NiBaBr6 (space group #166) by DFT (LDA) → formation energy from the elements -1.28 eV/atom
BaH2CdO2Cl2 (space group #156) by rev-vdW-DF2 → average volume per atom 17.9 Å^3/atom
AlGaAsSb (space group #156), -2.4% biaxial strain in the (0001) plane by mBEEF → strain energy E_s 16.81 meV atom⁻¹, average in-plane stress (tensile positive) -4.446 GPa
NbWTa4 (space group #123) by PET-MAD-S 1.6 (machine-learned potential) → second-order elastic constant C44 49.20 GPa, Voigt-Reuss-Hill Poisson ratio ν_VRH 0.363, aggregate compressional wave velocity V_P 3.577 km/s, speed of sound (shear waves, polycrystal) 1.657 km/s, elastic Debye temperature θ_D 213.2 K
TlAgTe (space group #63) by DFT-r2SCAN → mass per unit volume 8.455 g/cm³, nearest-neighbor distance averaged over all atoms 3.092 angstrom, lattice constant a 4.632 angstrom, length of lattice vector b 15.70 angstrom, c-axis length 4.750 angstrom, shortest Ag–X distance (X any atom) 2.922 angstrom
MoMn5 (space group #12) by r²SCAN+rVV10 (remark: doubtful) → average volume per atom 14.4 Å^3/atom
BaSrCu3O5 (space group Amm2) by MACE-MPA-0 (machine-learned potential) → wavenumber of the lowest-lying optical phonon at the Brillouin zone centre (negative if imaginary) -65.30 cm-1
molybdenum trisulfide (space group #74), +1% biaxial strain in the (001) plane by DFT-PBEsol → average volume per atom 18.7 Å^3/atom
Zn2Hg2Se3S (space group #5) by DFT-PBEsol → average volume per atom 24.4 Å^3/atom
TiAg2BeS4 (space group #121) by DFT-PBEsol → calculated direct band gap 1.153 eV
CsNa4I5 (space group #71) by DFT-HSE06 (remark: without LO-TO splitting) → highest phonon wavenumber at q = 0 (without LO–TO splitting) 153 cm-1
Be2BaAs2 (space group #139) by DFT-r2SCAN → average volume per atom 19.8 Å^3/atom
MoTa2W3 (space group P2/m) by r²SCAN+SOC → DOS within ~0.2 eV of E_F 0.440 states/eV per atom
GaAl3PBi3 (space group #8) by PET-OMat-S (machine-learned potential) (remark: without LO-TO splitting) → highest phonon wavenumber at q = 0 (without LO–TO splitting) 385 cm-1
WSnCaO6 (space group #149) by DFT-PBEsol → electron effective mass 0.68 mₑ
AgFrO2 (space group #63) by PBEsol+U → B_0 28 GPa